First-principles data

Compound  Space group  Case  Method  Remark  Engineering shear strain at peak shear stress [%]
Rh  Fm-3m  in shear on (110) along [1-10], other stresses relaxed  PBEsol  not checked against measurements; in r2SCAN an instability sets in before the peak  22.9